Formula & Symmetry & Case & Method & Remark & Mean electron effective mass [electron masses] & experiment \\
\hline
Sr3Bi2Se4Te2 & No. 166 & - & r²SCAN+D3(BJ) & - & 0.21 & - \\
Ga2Al5As2Sb5 & No. 160 & - & r²SCAN & - & 0.12 & - \\
C10H10O4S2 & No. 2 & at 6 GPa & r²SCAN+D3(BJ) & - & 1.26 & - \\
low cristobalite (SiO2) & - & shear strain of +4.5% between the [001] and [110] directions & rSCAN & - & 0.54 & SiO2 (amorphous): electron mass = 0.5 m_e (film, tunnelling effective mass, thermally grown thin oxide, Fowler-Nordheim tunnelling) \\
double perovskite Sr2AlNbO6 & - & +1.2% [111] uniaxial strain & PBEsol & doubtful: the result may have an error that comes from the set-up or the analysis & 0.86 & - \\
tetradymite-type Bi2Se2Te & - & - & LDA & - & 0.12 & - \\
MgAlInSiO6 & No. 146 & - & AM05 & - & 0.36 & - \\
Al2Se3S2 & No. 8 & +1% [010] uniaxial strain & PBEsol & - & 0.62 & - \\
BaYO6I & P312 & - & r²SCAN & - & 0.60 & - \\
SiP2O6F2 & No. 147 & biaxial ε_∥ = +1.5%, (0001) plane & HSE06+D3 & - & 0.54 & - \\
ZnO & No. 156 & +1.2% [11-20] uniaxial strain & PBEsol & - & 0.12 & unstrained ZnO (hexagonal (C6v), P63mc): electron mass = 0.28 m_e (single crystal) \\
C5FeSe5 & No. 15 & +2% biaxial (100) strain at constant perpendicular cell length & LDA & - & 3.31 & - \\